With r2SCAN+rVV10, we obtain for a surface Ru atom (bonded to 9 Ru, and to Cl of the adsorbate; level with the adsorbate-free surface's top heavy atom; one of 5 alike) beside the adsorbed product of the step TaCl5 → TaCl4* + Cl* on clean (0001) surface of ruthenium (coverage 0.99 per nm²) (remark: the product may have lower forms) a shortest bond length Ru-Ru of 2.57 Å, a longest bond length Ru-Ru of 2.73 Å and a bond length Ru-Cl (to the adsorbate) of 2.49 Å.